DFT results

Calculations on the gas-phase dissociative ionization e⁻ + AlH3(NHMe2) → AlH3⁺ + HNMe2 + 2 e⁻ with PBE0-D3(BJ)//ωB97X-D3(BJ) (remark: not checked against measurements) yield a thermochemical threshold E$_{th}$(0 K) of 11.59 eV.
With r2SCAN, we obtain for Pt$_{3}$Sb$_{2}$ (Ibam) (after r2SCAN structural relaxation, unit cell with c < a < b) a Fermi velocity averaged over the Fermi surface of 7.36 ×10⁵ m/s.
Calculations on a free pair of neutral calcium and zinc atoms (lowest electronic state found, relative to the separated-atom limit) with scalar-relativistic r2SCAN (remark: not checked against measurements) yield a two-body interaction energy at 0.2 Å separation of 11107.2 eV, a two-body interaction energy at 0.25 Å separation of 6781.0 eV, a two-body interaction energy at 0.3 Å separation of 4363.8 eV, a two-body interaction energy at 0.35 Å separation of 2959.9 eV, a two-body interaction energy at 0.4 Å separation of 2104.1 eV and a two-body interaction energy at 0.45 Å separation of 1542.6 eV.
With r2SCAN, we obtain for the 14 non-hydroxyl O atoms (those within 4 Å of the defect) at interstitial H (charge +1; as a hydroxyl; nearest metals Zn at 2.5 Å, Zn at 2.7 Å, Zn at 2.8 Å, Ga at 2.8 Å and Ga at 3.1 Å) in amorphous ternary oxide containing gallium and zinc in a mole ratio of 1 to 2 (remark: not checked against measurements; a learned potential made the glass; includes a lasting rearrangement of the glass; without the cell's charged background, about 0.2 eV higher per unit of positive charge) an average initial-state O 1s BE shift vs. the same atoms in the defect-free cell of 0.07 eV.
With harmonic transition-state theory on rev-vdW-DF2, we obtain for *CH$_{3}$C(O)CHC(CH$_{2}$)O → *CH$_{3}$CCHC(CH$_{2}$)O + *O on NiSi$_{2}$(111) (Si-terminated) (remark: this method missed its lab check on barriers) a lg(k$_{fwd}$/s⁻¹) at 200 °C of 2.6, a lg(k$_{fwd}$/s⁻¹) at 300 °C of 4.2, a lg(k$_{fwd}$/s⁻¹) at 400 °C of 5.3 and a log10 of the backward rate constant in site⁻¹ s⁻¹ at 300 °C and unit coverages of 3.7.
With optB88-vdW//rev-vdW-DF2, we obtain for the reaction Ru(PhEt)(chd)* + O* → Ru(cyclo[CH2CHCHCHCHCH])(PhEt)* + OH* on Ru(0001) precovered with 7.5 O per nm² (1.59 nm² cell, PhEt: ethylbenzene, chd: 1,3-cyclohexadiene) (remark: the same calculation in rev-vdW-DF2 missed its lab check on clean surfaces' barriers; the clean surface's cell may differ in width) a transition-state destabilisation relative to the clean surface, both energies referenced to the gas (positive = less stable) of -0.10 eV.
Calculations on CH$_{2}$NH$_{2}$(ads) → CHNH$_{2}$(ads) + H(ads) on HfN(100) with mixed Hf/N termination with rev-vdW-DF2 (remark: the program warned about an electronic state) yield a stretched C-H bond length in the TS geometry (bond breaking) of 1.86 Å, a magnitude of the TS imaginary frequency with the slab atoms held fixed of 637 cm⁻¹, a transition-state net Bader charge of the adsorbate of -0.69 e and a ZPE correction to the forward barrier of -0.18 eV.
With ωB97X-D3(BJ), we obtain for gaseous TaCl3(OH)⁻ (singlet, anion of: trichloro(hydroxo)tantalum) a Ta partial atomic charge (Hirshfeld) of 0.18 e, a least positive Hirshfeld partial charge among the chlorine atoms of -0.34 e, a most positive Hirshfeld charge on a single Cl atom of -0.29 e and a Hirshfeld charge of the hydroxo ligand of -0.23 e.
Calculations on the gas-phase dissociation GeMe3(SMe)⁺ → GeMe3⁺ + SMe with ωB97M-V//ωB97X-D3(BJ) (remark: not checked against measurements) yield an energy of dissociation at 0 K of 1.44 eV.
With r2SCAN+rVV10//rev-vdW-DF2, we obtain for Nb(CO)$_{4}$(ads) → Nb(CO)$_{3}$(ads) + CO(ads) on NbSi$_{2}$(10$\bar{1}$2) with Si termination (remark: the same calculation in rev-vdW-DF2 missed its lab check; the surface itself rearranges) an activation energy (E$_{a}$) relative to the adsorbed reactant state of 0.65 eV.
With LAK on r2SCAN geometries, we obtain for an In atom (bonded to 6 O; 3.85 Å from the defect) at interstitial H (charge -1; as a hydroxyl; nearest metals Ga at 2.4 Å, In at 2.8 Å, In at 2.9 Å, In at 3.1 Å and Ga at 3.1 Å) in amorphous 3:2:1 indium-gallium-zinc oxide (remark: such values missed their lab check, which had only other elements; a learned potential made the glass; metals trap two of the electrons, and in HSE06 such forms are almost never as stable as charge +1; includes a lasting rearrangement of the glass) a ¹¹⁵In C_Q of 187 MHz.
Calculations on RuO4 adsorbed on a full inhibitor layer of acetic acid (bound by AcOH → C2H3O2* + ½ H2; 6.7 per nm²), less one molecule per cell, on bare Cu(111) surface (A = 1.48 nm² per cell) with rev-vdW-DF2//r2SCAN+rVV10 (remark: not checked against measurements; the inhibitors move aside, over an unknown barrier) yield an adsorption energy for molecular (undissociated) adsorption, negative if favorable of -1.55 eV.
Calculations on SiC (P63mc) (4H polytype, in shear on (10-10) along [0001], other stresses relaxed) with HSE06 on r2SCAN geometries (remark: the same calculation in r2SCAN missed its lab check) yield a theoretical strength in shear τ$_{th}$ (estimated at the strain of the r²SCAN stress peak) of 38.9 GPa.
Calculations on the reaction SiH2Cl2(g) → SiH2Cl* + Cl* (dissociative adsorption; SiH2Cl goes to the As atom and Cl to the Si atom) at the two atoms of one dimer (bare Si and bare As) on otherwise H-terminated Si(001)-(2×1) (A = 2.36 nm² per surface cell) with r2SCAN+rVV10 (remark: not checked against measurements) yield an adsorption energy before reaction (negative if bound) of -0.31 eV and a reaction energy relative to the separated reactants of -0.36 eV.
With optB88-vdW//PBE0-D3(BJ), we obtain for the gas-phase reaction AlBr3 → AlBr2 + Br (remark: not checked against measurements) an enthalpy change for the reaction at 298 K of 383.4 kJ mol⁻¹.
With ωB97M-V/SMD//B3LYP-D4, we obtain for the aqueous reaction HF + [BF2(OH)(OSiH3)]⁻ → [BF3(OH)]⁻ + SiH3(OH) (undissociated molecules at 1 mol/L in pure water, no explicit solvent) (remark: ωB97M-V favors borates' fluorination far too much, to judge by measurements; the continuum hydrates HF too weakly; continuum solvation is poor at so high a charge) a free-energy change ΔG from reactants to products at 25 °C of -45.3 kJ mol⁻¹ and a reaction electronic energy of -40.0 kJ mol⁻¹.
With PBEsol, we obtain for interstitial Zr in ZrSi (Cmcm) (remark: the same calculation in r2SCAN missed its lab check on diffusion in compounds; its lowest form is Zr on Si's site plus Si interstitial; a lower path may exist) an E$_{m}$ along c of 1.14 eV, a c-axis diffusion activation energy Q, E$_{f}$ + E$_{m}$, stoichiometric composition at 300 °C of 9.14 eV and an E$_{m}$ (∥ c) from the lowest metastable minimum on the path of 0.28 eV.
Calculations on the aqueous-phase reaction between CH$_{3}$C(O)OOH and Si(SiH$_{3}$)$_{4}$ forming CH$_{3}$COOH and Si(SiH$_{3}$)$_{3}$(OSiH$_{3}$) (1 M in pure H2O, no dissociation, no explicit solvent waters) with PBE0-D3(BJ)/SMD//B3LYP-D4 (remark: checked against only a few measurements) yield a free-energy change ΔG from reactants to products at 25 °C of -439.6 kJ mol⁻¹.
Calculations on the elementary step *CH$_{3}$CH$_{2}$CH$_{2}$CH$_{3}$ → *CH$_{3}$CH$_{2}$CH$_{2}$CH$_{2}$ + *H on the Ni/Si-terminated (010) facet of NiSi in the cell setting with b < a < c with harmonic transition-state theory on optB88-vdW//rev-vdW-DF2 (remark: the same calculation in rev-vdW-DF2 missed its lab check on barriers) yield a lg(k$_{fwd}$/s⁻¹) at 200 °C of -1.1, a lg(k$_{fwd}$/s⁻¹) at 300 °C of 1.1, a lg(k$_{fwd}$/s⁻¹) at 400 °C of 2.6, a log10 of the backward rate constant in site⁻¹ s⁻¹ at 300 °C and unit coverages of -2.8 and a log10 of the reactive uptake coefficient per gas-surface collision at T = 300 °C of -10.3.
With transition-state theory on HSE06-D3(BJ)//r2SCAN+rVV10 (no better than guessing on published processes), we obtain for the initial uptake of bis(ethylcyclopentadienyl)ruthenium after the inhibitor bis(dimethylamino)dimethylsilane (100 Pa; a full layer wherever it stays) on Cu2O(100) with 5.6 bridging OH per nm² (a model of copper's native oxide) versus methylated amorphous SiO2 (a model of SiOCH), with 2.8 Si-CH3 and 1.4 OH per nm² (precursor at 10 Pa) (remark: r2SCAN+rVV10 missed its lab check on sticking probabilities; first steps on ideal surfaces, not a film's selectivity; one patch of a glass that a learned potential made; the slab may have a lower form; this approach missed its lab check on selectivity; uptake on SiOCH may be too high; uptake on oxidised Cu is rough) a log10(rate on oxidised Cu / rate on SiOCH) at 250 °C of 14.6 and a log10(rate on oxidised Cu / rate on SiOCH) at 350 °C of 12.0.
With r2SCAN, we obtain for an interstitial Sn atom in ferroelectric orthorhombic hafnium dioxide (most stable configuration on the diffusion path) (remark: a rival form or path lies close; not checked against measurements) a minimum principal component of the elastic dipole tensor for q = 0 (positive = expansive) of 36.9 eV, a middle principal value of the elastic dipole tensor P$_{ij}$ at q = 0 (positive = expands the crystal) of 39.8 eV and a P$_{1}$ in the 0 charge state (elastic dipole principal values ordered P$_{1}$ ≥ P$_{2}$ ≥ P$_{3}$, positive for dilatation of the crystal) of 44.1 eV.
Calculations on single V atom on freestanding 1H-MoS$_{2}$ monolayer with one S vacancy in the top S layer (adatom arriving from the upper side, at its relaxed position, 80-atom periodic layer) with HSE06+rVV10 on r2SCAN+rVV10 geometries yield a highest occupied level relative to vacuum on the atom side of -5.77 eV and an ε$_{LUMO}$ relative to E$_{vac}$ on the atom's side of -4.06 eV.
Calculations on Pd3P (Pnma) (r2SCAN structure, axes c < a < b) with r2SCAN + spin-orbit coupling yield a Fermi velocity averaged over the Fermi surface of 5.00 ×10⁵ m/s.
Calculations on C$_{8}$H$_{6}$O$_{4}$(aq) (singlet, protonated at carboxyl O ×2; ligand, in any protonation state: phthalate) with ωB97M-V/SMD//B3LYP-D4 with no outer waters yield an IAO charge on the most negative donor atom of -0.59 e and an IAO charge on the most positive H of 0.434 e.